Calculated properties

initially bare Nb(110), after adsorbing 6.5 F per nm², reaction F(g) → F(surface), 0.92 nm² cell by rev-vdW-DF2//r2SCAN+rVV10 (remark: r2SCAN+rVV10 missed its lab check) -> mean ΔE$_{rxn}$ from zero up to this coverage -5.96 eV
ferroelectric orthorhombic hafnia, Sc at the Hf position neighboring Si at the Hf position (Sc$_\text{Hf}$–Si$_\text{Hf}$), q = 0, S = 1/2, approximately C1 symmetry by PBEsol on HSE06 geometries (remark: a lower, rearranged state exists; the electron may be partly the host's own) -> sum of Hf atomic spin populations -0.01 electrons, sum of O atomic spin populations 1.02 electrons, sum of Sc atomic spin populations 0.00 electrons, sum of Si atomic spin populations -0.01 electrons
bare Ir(111), surface Ir atom (bonded to H and 9 Ir, and to C of the adsorbate; 0.3 Å above the adsorbate-free surface's top heavy atom) beside the adsorbed product of the step C5H5* → C5H4* + H* (earlier: Cp is adsorbed alone), coverage 0.98 per nm² by r2SCAN on r2SCAN+rVV10 geometries (remark: the product may have lower forms) -> net Bader charge of the iridium atom in the ground state 0.12 e, net Bader charge of the core-ionized iridium atom, core-hole charge included -0.04 e
Sc2Al (space group P63/mmc), antisite disorder, long-range order parameter 0.76, where 1 is ordered and 0 random by r2SCAN on PBEsol geometries -> DOS at E$_{F}$ 0.99 states/(eV atom), total energy per atom referenced to the perfect lattice 0.086 eV per atom
bixbyite indium(III) oxide, Ga at the In position neighboring Zn at the In position (Ga$_\text{In}$–Zn$_\text{In}$), charge -1, on the In site with 6 O at 2.18 Å and the In site with 6 O at 2.13 to 2.23 Å, atom: Ga with 6 O at 1.99 to 2.10 Å, part of the defect by PBEsol ΔSCF on r2SCAN geometries (remark: such values missed their lab check, which had only other elements) -> ΔE$_{B}$(Ga 2p) relative to Ga_In (q = 0) -0.46 eV
baddeleyite (zirconium dioxide), Ag at the Zr position (Ag$_\text{Zr}$), charge -2, spin 1/2, about C1 symmetry, nucleus: Zr with 7 O at 1.99 to 2.28 Å, 3.71 Å from the atom with the most spin by hybrid DFT (HSE06) (remark: hardly checked against measurements for such a metal; the isotropic part is numerically unsure by about 3 MHz; the isotropic part lacks core polarization) -> ⁹¹Zr principal hyperfine coupling constant of smallest magnitude -7.92 MHz, A(⁹¹Zr) principal value (middle in magnitude) -8.65 MHz, largest-magnitude principal value of the ⁹¹Zr hyperfine tensor -12.1 MHz
Al$_{0.25}$Ga$_{0.75}$N with Si$_{3}$N$_{4}$ films on its polar faces, N atom (bonded to 1 Al at 1.82 Å and 2 Ga at 1.85 to 1.87 Å; 3.6 Å from the defect's centre; 0.9 Å into the Al0.25Ga0.75N from the interface at the N face (000-1) of Al0.25Ga0.75N) at an N vacancy (charge +1; 2.3 Å into the amorphous Si3N4 from the interface at the N face (000-1) of Al0.25Ga0.75N) in a stack by PBEsol ΔSCF on HSE06 geometries (remark: atoms' shifts narrowly missed their lab check; one small model of the interface; includes a wider rearrangement of the stack; a bond of the stack has broken; a lower structure may be missing) -> N 1s core-level shift relative to the same atom in the defect-free structure -2.09 eV, contribution of initial-state effects to the nitrogen 1s XPS shift compared with the same atom without the defect -1.56 eV, final-state (screening) contribution to the N 1s binding energy shift relative to the same atom in the defect-free structure -0.53 eV
WBr5 + HCOOH → W(HCOO)Br4 + HBr (gas-phase protonolysis) by r2SCAN-D4//ωB97X-D3(BJ) (remark: the same calculation in ωB97M-V missed its lab check on activation energies; strong spin-orbit coupling is left out) -> activation enthalpy ΔH‡ at 298 K for the doublet pathway from isolated reactants 6.7 kJ/mol
AbA–BcB–AbA–CaC–BcB–CaC-stacked 6-layer MoS$_{2}$ slab, site order: bottom to top, uppercase = anion by HSE06 on r2SCAN+rVV10 geometries (remark: not checked against measurements) -> VBM at Γ relative to the vacuum level above -5.692 eV, layer-projected weight of the valence band maximum (VBM) on layer 1 from the bottom 9 %, layer-projected weight of the valence band maximum (VBM) on layer 2 from the bottom 37 %, layer-projected weight of the valence band maximum (VBM) on layer 3 from the bottom 35 %, layer-projected weight of the valence band maximum (VBM) on layer 4 from the bottom 15 %, layer-projected weight of the valence band maximum (VBM) on layer 5 from the bottom 4 %
amorphous InGaZnO_x (In/Ga/Zn molar ratio 1/4/1), O atom (bonded to 1 In, 1 Ga and 1 Zn; to 1 In, 2 Ga and 1 Zn without the defect; 2.98 Å from the defect) at an O vacancy with one H 2.6 Å away (charge -1; as H on metal; the missing O was bonded to 1 In and 2 Ga; the metals nearest to the vacant site are Ga at 1.4 Å, In at 1.9 Å, Ga at 2.1 Å, Zn at 3.1 Å and Ga at 3.4 Å) by HSE06 on r2SCAN geometries (remark: such values missed their lab check; a learned potential made the glass; metals trap two of the electrons, and in HSE06 such forms are almost never as stable as charge +1; the sign means little, as η is near 1) -> C_Q(¹⁷O) -4.94 MHz
titanium diboride (TiB$_{2}$) (space group P6/mmm), C in an interstitial position (C$_\text{i}$), another low-lying configuration, carbon surrounded by 4 boron and 2 titanium atoms, 1.54 Å from the nearest titanium position in the pristine host by DFT (r2SCAN) (remark: rough, from a coarse k-mesh) -> V$_{rel}$ 8.7 Å³
amorphous InGaZnO_x (In/Ga/Zn molar ratio 4/2/3), O atom (neighbours In at 2.05 Å (which has 5 O), In at 2.06 Å (5 O), In at 2.14 Å (5 O); 2.54 Å from the defect) at an O vacancy with one H 3.5 Å away (charge -1; as H on metal; the missing O was bonded to 3 In and 1 Zn; the metals nearest to the vacant site are In at 1.9 Å, In at 2.2 Å, In at 2.2 Å, In at 2.4 Å and Zn at 2.9 Å) by LAK on r2SCAN geometries (remark: such values missed their lab check; a learned potential made the glass; it may ionize in a larger cell; metals trap two of the electrons, and in HSE06 such forms are almost never as stable as charge +1) -> C_Q(¹⁷O) 2.77 MHz, η (EFG) 0.23
Mn-doped ZnO (P63mc, 1.39% of Zn sites substituted, 5.9×10²⁰ cm⁻³), neutral dopants in a periodic supercell, undoped r2SCAN lattice parameters, without SOC by TASK on r2SCAN geometries (remark: not checked against measurements; other states lie between the host-like edges) -> computed E$_{LUMO}$ − E$_{HOMO}$ of the doped cell over the sampled k-points 1.449 eV
second transition state in the aqueous cleavage of the Si-O bond of Si(CH2Cl)(CH3)2-OSiH3 (a cluster model of a silylated oxide or low-k film) by water, 3 further explicit waters, in pure water, associative path; at this point: H transfer by ωB97M-V/SMD//B3LYP-D4 -> bond order (Wiberg) of the Si–O linkage to the departing fragment 0.45, IAO atomic charge at the Si centre 1.55 e, leaving O atom charge (IAO) -1.01 e
aqueous-phase deprotonation step [NbO(C$_{2}$H$_{3}$O$_{2}$)(OH)$_{2}$(H$_{2}$O)$_{2}$] → [NbO(C$_{2}$H$_{3}$O$_{2}$)(OH)$_{3}$(H$_{2}$O)]⁻ + H⁺, ligand, in any protonation state: acetate by r2SCAN-D4/SMD//B3LYP-D4 with 12 explicit outer waters (remark: the same calculation in ωB97M-V/SMD missed its lab check; the method's mean absolute error on like measurements is 2.6 log units) -> pKa (25 °C) 3.1
Al vacancy near the interface of a SiO$_{2}$ layer on the polar faces of Al$_{0.25}$Ga$_{0.75}$N, 3.9 Å inside Al$_{0.25}$Ga$_{0.75}$N from its N-polar (000$\bar{1}$) interface with SiO$_{2}$ (interface 2), bonded to 4 N by hybrid DFT (HSE06) (remark: one site in one model; a broken-symmetry spin state; this method missed its lab check) -> U_eff (q = 0) 0.97 eV
disilicon dinitride oxide (Si$_{2}$N$_{2}$O) (space group Cmc2$_{1}$), Cr at the Si position (Cr$_\text{Si}$), total spin moment of 2 μB in the 0 charge state and 3 μB in the -1 charge state by hybrid DFT (HSE06) (remark: such values missed their lab check) -> Franck–Condon relaxation energy in charge state 0 after a vertical transition from charge state -1 1.15 eV, HR factor, q = 0, starting at the q = -1 geometry 23, effective phonon energy ħΩ in charge state 0, along the 0/-1 configuration coordinate 44 meV, Franck–Condon relaxation energy in charge state -1 after a vertical transition from charge state 0 1.15 eV, HR factor, q = -1, starting at the q = 0 geometry 22, effective phonon energy ħΩ in charge state -1, along the 0/-1 configuration coordinate 44 meV
3C-gallium(III) phosphide, Ga-on-P antisite (Ga$_\text{P}$), charge -2, atom: Ga with 4 Ga at 2.33 Å, part of the defect by r2SCAN ΔSCF (remark: such values missed their lab check, which had only other elements; one k-point can split like atoms by about 0.3 eV) -> ΔBE(Ga 2p) vs. defect-free bulk -2.63 eV, initial-state component of the gallium 2p XPS chemical shift, referenced to the defect-free host -2.17 eV, final-state contribution to the Ga 2p core-level shift relative to the perfect crystal -0.46 eV
periclase (magnesia), Sc at the Mg position neighboring a vacancy on the Mg sublattice (Sc$_\text{Mg}$–V$_\text{Mg}$), charge +2, spin 3/2, about C2v symmetry, nucleus: O with 5 Mg at 2.13 to 2.23 Å, with the most spin, mean of 2 alike by r2SCAN on HSE06 geometries -> ¹⁷O C$_{Q}$ -10.9 MHz, net unpaired spin inside the atomic Voronoi polyhedron 0.612 electrons
As impurity at the bcc Mo Σ7 (321)[$\bar{1}$11] symmetric tilt GB, solute on the Mo site 0.8 Å away from the interface plane, boundary area of 0.93 nm² per solute atom by DFT (r2SCAN) (remark: this method missed its lab check) -> segregation energy ΔE$_{seg}$ from a bulk Mo substitutional site (negative if bound) -0.65 eV
a (110) superlattice of perovskite BaTiO3 and BaSnO3, 3 and 1 cation planes in turn, stress-free, space group Pmm2, pseudocubic axes a ≤ b by DFT (PBEsol) (remark: not checked against measurements) -> a 3.992 Å, b 3.992 Å, lattice constant c 4.091 Å, V$_{cell}$/Z 65.18 Å³, mean bridging-anion bond angle between neighbouring octahedra 175.1 deg
a Ga vacancy with added H near the interface of amorphous HfO2 on amorphous InGaZnO4, 1.0 Å into the amorphous InGaZnO4 from interface 1 by DFT (r2SCAN) (remark: one site in one model; a metastable level in HSE06; the glass itself may hold the carrier; includes a wider rearrangement of the stack; an unsure charge correction; a broken-symmetry spin state; the same calculation in HSE06 missed its lab check) -> thermodynamic transition level ε(+4/+3) relative to the valence band maximum of amorphous InGaZnO$_{4}$ 0.39 eV
amorphous gallium zinc oxide with an atomic Ga:Zn ratio of 2:1, Zn atom (bonded to 4 O; 2.79 Å from the defect) at interstitial H (charge -1; as a hydroxyl; nearest metals Ga at 2.4 Å, Ga at 2.4 Å, Ga at 2.7 Å, Zn at 2.8 Å and Ga at 3.1 Å) by LAK on r2SCAN geometries (remark: such values missed their lab check; a learned potential made the glass; metals trap two of the electrons; includes a lasting rearrangement of the glass) -> nuclear quadrupole coupling constant C_Q of ⁶⁷Zn 31.2 MHz
F-43m ZnSe containing 6.9×10²⁰ cm⁻³ of I_Se defects (3.12% of Se sites), neutral dopants in a periodic supercell, undoped r2SCAN lattice parameters, without SOC by DFT (r2SCAN) (remark: not checked against measurements) -> number of conduction-band electrons per donor 1
short-circuited Re(0001)/Hf$_{0.5}$Zr$_{0.5}$O$_{2}$(111)/Re(0001) capacitor with a polar Pca2_1 film, 6 cation planes thick, ordered alloy, hcp Re strained to fit the film, abrupt single-domain model, polarization counted from cubic fluorite, planes counted from the interface that the polarization points away from by r2SCAN+rVV10 (remark: not checked against measurements) -> average cation Bader charge in cation layer 1 2.57 e, average cation Bader charge in cation layer 2 2.67 e, average cation Bader charge in cation layer 3 2.67 e, average cation Bader charge in cation layer 4 2.67 e, average cation Bader charge in cation layer 5 2.67 e, average cation Bader charge in cation layer 6 2.52 e
SiCl$_{3}$ adsorbed at 3.8 SiCl nm⁻² precoverage on the Ni-terminated δ-Ni$_{2}$Si(100) surface (axes b<a<c), surface cell area 1.05 nm² by RPBE//rev-vdW-DF2 (remark: the same calculation in rev-vdW-DF2 missed its lab check on clean surfaces) -> ΔE$_{form}$ with HCl, SiH$_{4}$ and H$_{2}$ gases as the energy reference -2.53 eV, weakening of adsorption relative to the clean surface (positive if weaker) 0.27 eV
gaseous Ti(OMe)3(OSiMe3), name: trimethoxo(trimethylsiloxo)titanium by ωB97X-D3(BJ) -> zero-point energy 6.585 eV
transition state of the gas-phase ligand exchange Hf(N(CH3)2)3Cp + AlH3 → HfH(N(CH3)2)3 + AlH2Cp, spin multiplicity 1, reaction step 1/2 by ωB97X-D3(BJ) -> imaginary frequency magnitude 68 cm-1, r_Hf–Al (extra reactant–reactant bond) 3.26 Å, Mayer bond order for the additional inter-reactant Hf-Al bond 0.20, Hirshfeld charge of the first reactant fragment 0.18 e
niobium trialuminide (NbAl$_{3}$) (space group I4/mmm), Ca at the Nb position (Ca$_\text{Nb}$) by DFT (r2SCAN) (remark: not checked against measurements) -> solution energy of Ca relative to bulk Ca and bulk Nb 2.82 eV
(101)-oriented α-cristobalite SiO$_{2}$ with a single-silanol surface concentration of 4.9 × 10¹⁴ cm⁻², C atom (in C5H7NiO2; bonded to 3 H and C; one of 2 alike) of the adsorbed product of the step O-H* + Ni(acac)2 → O-Ni(acac)* + Hacac, adsorbate coverage of 0.61 per nm² by r2SCAN on r2SCAN+rVV10 geometries (remark: the product may have lower forms) -> net Bader charge of the carbon atom in the ground state -0.03 e, net Bader charge of the core-ionized carbon atom, core-hole charge included -1.13 e, core-hole-induced increase in the adsorbate's Bader electron count (overestimates CT) 0.09, range of initial-state C 1s core-level shifts among like atoms (max − min) 0.07 eV
the aqueous cleavage of the Hf-O bond of HfF3-OSi(OH)3 (a cluster model of a silicate of Hf) by H3PO4, 3 further explicit waters, etchant at 1 mol/L, a path on which the metal first binds the new group by ωB97M-V/SMD//B3LYP-D4 (remark: this method missed its lab check; the metal has fewer neighbors than in many solids, so may react far more easily than its film; the metal may hold too few waters; ωB97M-V's barriers on metals are below measured ones; forms with a further bridge, which can be much lower, were left out) -> ΔE‡_elec(gas) contribution to ΔG‡ (25 °C) 4.7 kJ/mol, zero-point component ΔE$_{ZPE}$ of the Gibbs activation energy at 25 °C 7.1 kJ/mol, thermal enthalpy component of the free energy barrier at 25 °C -3.2 kJ/mol, −TΔ‡S (25 °C) 8.0 kJ/mol
post-reaction complex for the gas-phase ligand metathesis NbF$_{5}$ + In(CH$_{3}$)$_{3}$ → Nb(CH$_{3}$)F$_{4}$ + In(CH$_{3}$)$_{2}$F, total electron spin 0 by ωB97X-D3(BJ) -> niobium–fluorine distance for the bond that the reaction cleaves 2.07 Å, MBO(Nb–F) for the bond broken during the reaction 0.47, indium–carbon distance for the bond that the reaction cleaves 4.76 Å, MBO(In–C) for the bond broken during the reaction 0.00, distance between the Nb and C atoms that become bonded in the reaction 2.13 Å, MBO of the Nb–C bond that forms in the reaction 1.12